First-principles data

Formula  Symmetry  Case  Functional  Remark  Result
anatase TiO2  #141  Al substituting for Ti (Al_Ti), charge 0, spin 1/2, about Cs symmetry, nucleus: O with 3 Ti at 1.92 to 2.00 Å, 2.72 Å from the atom with the most spin, mean of 2 alike  DD-PBE0 on HSE06 geometries  a lower, rearranged state exists  isotropic ¹⁷O hyperfine constant A_iso -7.94 MHz; uniaxial hyperfine constant b of the oxygen-17 nucleus (A∥ = a + 2b) -7.26 MHz; ¹⁷O quadrupole coupling constant -1.10 MHz; spin density integrated over the atom's Voronoi cell 0.042 electrons
monoclinic ZrO2  #14  C substituting for O (C_O), charge +3, spin 1/2, on the O site with 3 Zr at a mean 2.09 Å, about C1 symmetry, nucleus: O with 4 Zr at 2.14 to 2.32 Å, 2.56 Å from the atom with the most spin  PBEsol on HSE06 geometries  -  isotropic ¹⁷O hyperfine constant A_iso -9.15 MHz; uniaxial hyperfine constant b of the oxygen-17 nucleus (A∥ = a + 2b) -2.85 MHz; ¹⁷O quadrupole coupling constant -0.92 MHz; spin density integrated over the atom's Voronoi cell 0.023 electrons
baddeleyite-type HfO2  -  Fe interstitial (Fe_i), charge 0, spin 1, about C1 symmetry, nucleus: O with 3 Hf at 2.06 to 2.18 Å, 2.52 Å from the atom with the most spin  r2SCAN on HSE06 geometries  in a test radical the isotropic part was over 25% off the all-electron value  isotropic ¹⁷O hyperfine constant A_iso -12.1 MHz; uniaxial hyperfine constant b of the oxygen-17 nucleus (A∥ = a + 2b) -2.70 MHz
alpha-Al2O3  R-3c  vacancy of Al, charge +3, spin 2, about C1 symmetry, nucleus: O with 3 Al at 1.88 to 1.96 Å, with the most spin, mean of 3 alike  hybrid DFT (HSE06)  a lower, rearranged state exists; the state is in doubt; the ground state is unsure  isotropic ¹⁷O hyperfine constant A_iso -13.4 MHz; uniaxial hyperfine constant b of the oxygen-17 nucleus (A∥ = a + 2b) -30.4 MHz; ¹⁷O quadrupole coupling constant -13.0 MHz; η_EFG 0.19; spin density integrated over the atom's Voronoi cell 0.799 electrons; N_s↑ − N_s↓ in the atom's PAW sphere 0.013 electrons